PBEsol run on Q³ α-cristobalite SiO₂(101) surface (4.9 SiOH nm⁻²), band of the C-C stretch of CH bonded to two C (mixed with the bend of CH bonded to two C; the highest in wavenumber of 4 such; 2 modes per cell) at the reacting site after the step O-H* + SiPh(OMe)3 → O-SiPh(OMe)2* + MeOH, 1.6 nm² supercell (remark: not checked against measurements; the product may have lower forms; rough, from few k-points) finished: infrared band strength per cell, summed over the two in-plane axes = 3.0 km/mol
PBEsol run on (OH + H)/Si(100)-(2×1) with one pair on every dimer and all pairs oriented alike along the row, band of the umbrella of CH3 bonded to C (mixed with the wag of CH2 bonded to C and N; 3 modes per cell) at the reacting site after the step O-H* + Hf(NEtMe)4 → O-Hf(NEtMe)3* + HNEtMe, 1.2 nm² supercell (remark: not checked against measurements; the product may have lower forms) finished: out-of-plane IR intensity per cell = 10 km/mol